{"compound": "CeCo4B4-type YRh₄B₄", "method": "r²SCAN", "density of states within about 0.4 eV of the Fermi energy [states/eV per atom]": 0.392}
{"compound": "MnRu₂As", "space_group": "Fm3̄m, cubic", "system": "neutral Ru-on-Mn antisite (RuMn), 32-atom supercell", "method": "PBEsol", "density of states within about 0.4 eV of the Fermi energy [states/eV per atom]": 0.670, "spin polarization ratio near the Fermi energy [%]": 62.76, "M_tot per cell [Bohr magnetons]": 28.59, "largest single-site spin moment (m_max) [Bohr magnetons]": 3.349}
{"compound": "WCo₂", "space_group": "Fd3̄m, cubic", "method": "r²SCAN", "density of states within about 0.4 eV of the Fermi energy [states/eV per atom]": 1.060, "spin polarization ratio near the Fermi energy [%]": -29.06, "largest single-site spin moment (m_max) [Bohr magnetons]": 1.877}
{"compound": "Nb₃Si₂", "space_group": "P4/mbm, tetragonal", "system": "Mn incorporated on the Si sublattice (MnSi), 1 out of 12", "method": "HSEsol", "density of states within about 0.4 eV of the Fermi energy [states/eV per atom]": 0.420, "spin polarization ratio near the Fermi energy [%]": -12.46, "M_tot per cell [Bohr magnetons]": 3.198, "largest single-site spin moment (m_max) [Bohr magnetons]": 3.697}
{"compound": "ZrCu₂Ga", "space_group": "P6₃/mmc, hexagonal", "system": "Hf incorporated on the Zr sublattice (HfZr), 1 out of 8", "method": "BEEF-vdW", "density of states within about 0.4 eV of the Fermi energy [states/eV per atom]": 0.448}
{"compound": "TaMnRh6", "space_group": "P4/mmm", "system": "Nb substituting for Ta, 1 in 4", "method": "r²SCAN+rVV10", "density of states within about 0.4 eV of the Fermi energy [states/eV per atom]": 0.874, "spin polarization ratio near the Fermi energy [%]": 14.66, "M_tot per cell [Bohr magnetons]": 14.67, "largest single-site spin moment (m_max) [Bohr magnetons]": 3.907}
{"compound": "IrCo", "space_group": "I41/amd", "system": "neutral Ir-on-Co antisite, 36-atom cell", "method": "BEEF-vdW", "density of states within about 0.4 eV of the Fermi energy [states/eV per atom]": 1.240, "spin polarization ratio near the Fermi energy [%]": -14.39, "M_tot per cell [Bohr magnetons]": 16.26, "largest single-site spin moment (m_max) [Bohr magnetons]": 1.163}
{"compound": "SrNiSi₃", "space_group": "I4mm, tetragonal", "system": "Al incorporated on the Si sublattice (AlSi) (5-fold site), 1 out of 27", "method": "OFR2", "density of states within about 0.4 eV of the Fermi energy [states/eV per atom]": 0.331}